1. ordered Ta0.5Nb0.5CoSi2 (No. 115): SCAN+rVV10 DOS near EF (about ±0.2 eV) 0.742 states/eV per atom
2. Mn2RuZnC (No. 123): SCAN (remark: not the ground state) DOS near EF (about ±0.2 eV) 0.405 states/eV per atom, spin polarisation of the electronic states near the Fermi level -27.45 %, highest spin moment of any atom 3.386 Bohr magnetons
3. Ti3Ni4 (I4/mmm), on the lattice of Ti3Pd4: r2SCAN meta-GGA DOS near EF (about ±0.2 eV) 0.875 states/eV per atom, GH 34.35 GPa, VRH Young's modulus 59.62 GPa, C11 78.68 GPa, C12 28.48 GPa, C13 -13.04 GPa
4. Ru2RhNi2Ga5 (No. 166), +1% uniaxial strain along [0001]: OFR2 DOS near EF (about ±0.2 eV) 0.415 states/eV per atom, E(ε) − E(0) 0.484 meV atom⁻¹, uniaxial stress (+ tensile, − compressive) 2.106 GPa
5. ScHfAu4 (No. 12), +3% shear strain between [001] and [010]: AM05 DOS near EF (about ±0.2 eV) 0.227 states/eV per atom
6. Co2WGe3 (No. 115), on the lattice of Co2WSi3: DFT (PBEsol) DOS near EF (about ±0.2 eV) 0.128 states/eV per atom, GH 85.69 GPa, VRH Young's modulus 232.1 GPa, C11 418.5 GPa, C12 186.5 GPa, C13 191.7 GPa
7. EuCoRh4P2 (No. 71): r2SCAN meta-GGA DOS near EF (about ±0.2 eV) 0.907 states/eV per atom, spin polarisation of the electronic states near the Fermi level 31.70 %, highest spin moment of any atom 6.678 Bohr magnetons
8. Mo2Ni (No. 140), +1.6% biaxial strain in the (001) plane: LDA+SOC DOS near EF (about ±0.2 eV) 1.090 states/eV per atom
9. TaMoRh8 (No. 65), -1% biaxial strain in the (001) plane: r2SCAN meta-GGA DOS near EF (about ±0.2 eV) 1.021 states/eV per atom, E(ε) − E(0) 3.469 meV atom⁻¹, direction-averaged in-plane stress σip (positive for tension) -3.965 GPa
10. FeRh4ZnPb2 (No. 123): HSE12 DOS near EF (about ±0.2 eV) 0.211 states/eV per atom, spin polarisation of the electronic states near the Fermi level -10.72 %, highest spin moment of any atom 3.571 Bohr magnetons
11. Ir4Zn3In3 (No. 10), on the lattice of Ir4In3Pb3: SCAN DOS near EF (about ±0.2 eV) 0.466 states/eV per atom
12. Ti (No. 223): mTASK DOS near EF (about ±0.2 eV) 0.918 states/eV per atom, spin polarisation of the electronic states near the Fermi level -53.58 %, highest spin moment of any atom 0.964 Bohr magnetons
13. ScTi3Si2 (No. 42): DFT-LDA DOS near EF (about ±0.2 eV) 0.970 states/eV per atom
14. Ag2AuSn4 (R-3m), at 2.5 GPa: LAK DOS near EF (about ±0.2 eV) 0.386 states/eV per atom
15. Nb5Ta (No. 189), on the lattice of Hf5Ta: WC DOS near EF (about ±0.2 eV) 1.828 states/eV per atom
16. HfZr2Rh3 (No. 71), -1% biaxial strain in the (001) plane: r2SCAN meta-GGA DOS near EF (about ±0.2 eV) 0.382 states/eV per atom, E(ε) − E(0) 3.449 meV atom⁻¹, direction-averaged in-plane stress σip (positive for tension) -3.074 GPa